Crystal; Space group; Functional; Softest optical mode frequency at q = 0 (negative if unstable) [1/cm]
Pb₃HgSe₄; P4/mmm; PET-OMat-S (machine-learned potential); -31.89